Simulation summary

Within r²SCAN, InCu₂Sr₂ (space group C2/c) is found to have an EFG tensor eigenvalue Vzz for Sr of 3.95 ×10²¹ V/m², an EFG asymmetry parameter η at the Sr site of 0.70, a magnitude of the Sr quadrupole coupling constant of 29.1 MHz, a position of the highest-frequency peak in the strontium NQR spectrum of 4.66 MHz, an EFG tensor eigenvalue Vzz for Cu of 5.91 ×10²¹ V/m² and an EFG asymmetry parameter η at the Cu site of 0.19.
GaCu₂Sc₃ (space group P-3m1) was studied in r²SCAN, where its optical absorption per unit volume of a small spherical particle in water between 400 and 700 nm equals 19 μm²/μm³ and its optical absorption per unit volume of a small spherical particle in water between 700 and 1350 nm equals 9.9 μm²/μm³.
Within r²SCAN, recoil-free γ-ray resonance absorption by ruthenium-99 in ZnRuSr₂N (space group P4/mmm) is found to have a Ru isomer shift δ (vs. Ru metal) of -0.01 mm/s, a quadrupole coupling eQV_zz at the Ru site of -1.54 mm/s, an EFG tensor eigenvalue Vzz for Ru of -19.9 ×10²¹ V/m² and an EFG asymmetry parameter η at the Ru site of 0.00.
Mn₅CrTi₂B₂ (space group P4/mbm) was studied in r²SCAN, where its resistivity × MFP, worst axis equals 40.7 ×10⁻¹⁶ Ω m² and its transport spin polarization Pt equals 23 %.
ZnSr₂BaO₄ (space group Cmcm) was studied in r²SCAN, where its electron effective mass along a equals 0.38 m₀, its electron mass parallel to the c-axis equals 0.43 m₀ and its me*[010] equals 0.67 m₀.
BiY₂Na₃Se₆ (space group C2/m) was studied in r2SCAN+rVV10, where its formation enthalpy equals -1.61 eV/atom.
Np₂ScRb₃S₆ (space group C2/m) was studied in HSE, where its calculated E_gap equals 1.36 eV.
MgFeIn4 (space group Pmma) was studied in r²SCAN, where its mean Bader charge on magnesium atoms equals 1.41 e, its mean Bader charge on iron atoms equals -0.42 e and its mean Bader charge on indium atoms equals -0.25 e.
Within r²SCAN, ZrRuC (space group P-62m) is found to have a calculated E_gap of 0.00 eV.
Within r²SCAN, AuCu3-type ScIn3 (space group Pm-3m) is found to have a Bader volume averaged over Sc sites of 13.3 Å³ and a Bader volume averaged over In sites of 25.8 Å³.
Mn₃MgCu₂O₈ (space group P4₃32) was studied in r2SCAN+U, where its shortest Mn–O distance equals 1.90 Å, its shortest Cu–O distance equals 2.00 Å and its shortest Mg–O distance equals 2.08 Å.
Within r²SCAN, Ir₂TiZrLa₂ (space group Ibam) is found to have a Fermi-level density of states of 1.04 per eV per atom.
C₄H₁₀NO₅P (space group P-1) was studied in r2SCAN+rVV10 shifted to the HSE06 gap, where its zero-frequency electronic refractive index equals 1.56, its optical dielectric constant equals 2.42, its index of refraction n for 589 nm light equals 1.57, its double refraction at long wavelengths equals 0.093, its birefringence at 589 nm equals 0.098 and its νd equals 72.
Within r²SCAN, AuPdSr₂N (space group P4/mmm) is found to have an electronic density of states N(EF) with SO coupling of 0.40 per eV per atom.
Within r²SCAN, Nb₃NaTe₄O₁₆ (space group P2₁/m) is found to have a Bader volume averaged over Na sites of 9.0 Å³, a Bader volume averaged over Nb sites of 9.0 Å³, a Bader volume averaged over Te sites of 17.4 Å³ and a Bader volume averaged over O sites of 14.7 Å³.
Within HSE, NbNiO₄ (space group P2/c) is found to have a calculated E_gap of 1.48 eV.
CuK₂F₅ (space group P4/mmm) was studied in r²SCAN, where its calculated min. direct gap equals 1.41 eV.
Within r²SCAN, CuLaCaSe₂S (space group Cmcm) is found to have a K/G of 2.07, a longitudinal sound velocity vL of 4.18 km/s, a transverse sound velocity of 2.27 km/s, a vm of 2.53 km/s, a Debye temp. of 261 K and a minimum lattice thermal conductivity κ_min of 0.58 W/(m·K).
BiAg₂RbCl₆ (space group R3) was studied in r2SCAN shifted to the HSE06 gap+SOC, where its zero-frequency electronic refractive index equals 1.95, its optical dielectric constant equals 3.82, its index of refraction n for 589 nm light equals 2.03, its double refraction at long wavelengths equals 0.021, its birefringence at 589 nm equals 0.029 and its νd equals 14.
Within r2SCAN+rVV10, Mg₂La₃Sb₆ (space group C2/m) is found to have an atomic volume of 29.7 Å³ per atom.
AlMnCu₂Se₄ (space group I-42m) was studied in r²SCAN, where its magnitude of the Mn quadrupole coupling constant equals 9.86 MHz, its position of the highest-frequency peak in the manganese NQR spectrum equals 2.96 MHz, its EFG tensor eigenvalue Vzz for Al equals -0.14 ×10²¹ V/m², its EFG asymmetry parameter η at the Al site equals 0.00, its magnitude of the Al quadrupole coupling constant equals 0.511 MHz and its position of the highest-frequency peak in the aluminum NQR spectrum equals 0.153 MHz.
Within r²SCAN, Au₅RhSc₆ (space group Cmmm) is found to have a reflectance at 450 nm of 29 %, a reflectance at 550 nm of 29 %, a reflectance at 633 nm of 51 % and a reflectance at 650 nm of 54 %.
Within r²SCAN, Al₄PdCa (space group Cmcm) is found to have an atomic volume of 18.7 Å³ per atom.
UScMg₂O₆ (space group R3) was studied in r2SCAN+U, where its mean Bader charge on magnesium atoms equals 1.75 e, its mean Bader charge on scandium atoms equals 2.12 e, its mean Bader charge on uranium atoms equals 2.81 e and its mean Bader charge on oxygen atoms equals -1.41 e.
Within r2SCAN+U, CaCoTeO5 (space group C2/c) is found to have an electron effective mass for density of states calculations of 0.48 m₀, a conduction band effective density of states Nc at 300 K of 8.4e+18 cm⁻³, an energy distance to the next-lowest conduction band with the same spin orientation of 1.17 eV, a mh of 22 m₀, a hole DOS effective mass of 17 m₀ and an effective density of states for holes at T = 300 K of 1.7e+21 cm⁻³.
Within r²SCAN, Ga₆InMg₁₂ (space group R-3) is found to have an atomic volume of 20.0 Å³ per atom.
ZrGaAl (space group P-6m2) was studied in r²SCAN, where its EFG tensor eigenvalue Vzz for Zr equals -4.23 ×10²¹ V/m², its EFG asymmetry parameter η at the Zr site equals 0.00, its magnitude of the Zr quadrupole coupling constant equals 18.0 MHz, its position of the highest-frequency peak in the zirconium NQR spectrum equals 5.39 MHz, its EFG tensor eigenvalue Vzz for Ga equals 2.10 ×10²¹ V/m² and its EFG asymmetry parameter η at the Ga site equals 0.00.
Within r²SCAN, Sn₄In₄Ag (space group I-42m) is found to have an optical absorption per unit volume of a small spherical particle in water between 400 and 700 nm of 6.8 μm²/μm³ and an optical absorption per unit volume of a small spherical particle in water between 700 and 1350 nm of 2.0 μm²/μm³.
NiIr2Zn (space group C2/m) was studied in HSE, where its calculated E_gap equals 0.00 eV.
Within r²SCAN, Y4CoRu (space group C2/c) is found to have an atomic volume of 24.7 Å³ per atom.
Within r2SCAN shifted to the HSE06 gap, MgV3O9 (space group C2/c) is found to have a calculated optical absorption onset relative to Eg of 0.05 eV, an energy at which direct absorption first reaches 10 per micrometre of 1.17 eV and a theoretical maximum power conversion efficiency of a 0.5 μm thick solar cell from direct absorption of 31.3 %.
Within r2SCAN+rVV10, OsICl₆ (space group C2/m) is found to have an unsigned on-site spin magnetic moment (Os, w/ SOC) of 1.38 Bohr magnetons.